In3Ir2Ba in Cmcm, No. 63 / r²SCAN / elastic tensor component C44: 52.3 GPa / elastic tensor component C55: 43.7 GPa / elastic tensor component C66: 2.5 GPa
Nb2V2CoNi in Amm2 / r²SCAN / elastic tensor component C44: 71.2 GPa / elastic tensor component C55: 77.4 GPa / elastic tensor component C66: 80.3 GPa
C4H10Hg2O6P2 in P2_1/c, No. 14 / r2SCAN+rVV10 / elastic tensor component C44: 13.9 GPa / elastic tensor component C55: 28.4 GPa / elastic tensor component C66: 3.4 GPa / elastic tensor component C15: 12.4 GPa / elastic tensor component C25: 20.4 GPa / elastic tensor component C35: 17.9 GPa
Y6Sb2As3Te in C2/m, No. 12 / r2SCAN+rVV10 / elastic tensor component C44: 76.7 GPa / elastic tensor component C55: 43.0 GPa / elastic tensor component C66: 39.3 GPa / elastic tensor component C15: 17.0 GPa / elastic tensor component C25: -10.1 GPa / elastic tensor component C35: -8.1 GPa
NbTi4N5 in C2/m, No. 12 / r²SCAN / elastic tensor component C46: -34.6 GPa
Au4Sr3Si2 in C2/m, No. 12 / r²SCAN / elastic tensor component C44: 24.9 GPa / elastic tensor component C55: 30.6 GPa / elastic tensor component C66: 23.6 GPa / elastic tensor component C15: -13.6 GPa / elastic tensor component C25: -12.7 GPa / elastic tensor component C35: -15.5 GPa
Ga2Ni6Zr3 in Im-3m, No. 229 / r²SCAN / elastic tensor component C11: 236 GPa / elastic tensor component C12: 125 GPa / elastic tensor component C44: 96.5 GPa
RhV2C in R3m, No. 160 / r²SCAN / elastic tensor component C11: 399 GPa / elastic tensor component C12: 190 GPa / elastic tensor component C13: 166 GPa / elastic tensor component C33: 461 GPa / elastic tensor component C44: 72.8 GPa / elastic tensor component C14: 12.4 GPa
NdZnTl in P63/mmc / r²SCAN / elastic tensor component C11: 143 GPa / elastic tensor component C12: 41.1 GPa / elastic tensor component C13: 39.5 GPa / elastic tensor component C33: 82.9 GPa / elastic tensor component C44: 53.0 GPa
Zr3Au4Zn2 in C2/m / r²SCAN / elastic tensor component C46: -21.0 GPa
IrY2O6 in P2_1/c, No. 14 / r²SCAN / elastic tensor component C44: 62.2 GPa / elastic tensor component C55: 38.5 GPa / elastic tensor component C66: 59.8 GPa / elastic tensor component C15: -16.0 GPa / elastic tensor component C25: 3.8 GPa / elastic tensor component C35: -11.3 GPa
Co2NbTi in P4/mmm, No. 123 / r²SCAN / elastic tensor component C11: 281 GPa / elastic tensor component C12: 118 GPa / elastic tensor component C13: 134 GPa / elastic tensor component C33: 276 GPa / elastic tensor component C44: 84.2 GPa / elastic tensor component C66: 78.5 GPa
BaAuIn2Ga in I4mm / r²SCAN / elastic tensor component C11: 93.6 GPa / elastic tensor component C12: 23.8 GPa / elastic tensor component C13: 45.7 GPa / elastic tensor component C33: 92.8 GPa / elastic tensor component C44: 36.1 GPa / elastic tensor component C66: 27.8 GPa
Pt3YP in I4mm, No. 107 / r²SCAN / elastic tensor component C11: 242 GPa / elastic tensor component C12: 159 GPa / elastic tensor component C13: 138 GPa / elastic tensor component C33: 306 GPa / elastic tensor component C44: 66.8 GPa / elastic tensor component C66: 90.1 GPa
Pt13Fe3 in Amm2, No. 38 / r²SCAN / elastic tensor component C11: 381 GPa / elastic tensor component C12: 175 GPa / elastic tensor component C13: 186 GPa / elastic tensor component C22: 359 GPa / elastic tensor component C23: 183 GPa / elastic tensor component C33: 375 GPa
Ba2BiZnO5 in Cmc21 / r²SCAN / elastic tensor component C44: 36.6 GPa / elastic tensor component C55: 30.3 GPa / elastic tensor component C66: 41.5 GPa